Calculated properties

When Y8CAs3Se4 (R-3m) is calculated with r²SCAN, the field gradient Vzz (C) is 0.24 ×10²¹ V/m², the field gradient's asymmetry (C) is 0.00, the field gradient Vzz (As) is -1.22 ×10²¹ V/m², the field gradient's asymmetry (As) is 0.51, the quadrupole coupling size (As) is 9.19 MHz and the highest NQR line (As) is 4.79 MHz. When ScSr2SbO6 (No. 87) is calculated with r2SCAN shifted to the HSE06 gap, the refractive index at 589 nm (across c) is 1.92 and the refractive index at 589 nm (along c) is 1.94.